Simulation summary

| Compound | Symmetry | System | Theory | Length of the most stretched C–C bond at 0% shear strain [Å] | Length of the most stretched C–C bond at 1.4% shear strain [Å] | Length of the most stretched C–C bond at 3.5% shear strain [Å] | Length of the most stretched C–C bond at 7% shear strain [Å] | Length of the most stretched C–C bond at 10.5% shear strain [Å] | Length of the most stretched C–C bond at 14% shear strain [Å] |
|---|---|---|---|---|---|---|---|---|---|
| carbon | Fd3̄m | ordered alloy formed by replacing 1 out of every 16 C atoms with Ga, cell formula C₁₅Ga, SG F4̄3m, charge 0, shear plane (111), shear direction [112̄], other σij = 0 | r2SCAN | 1.632 | 1.642 | 1.657 | 1.683 | 1.711 | 1.739 |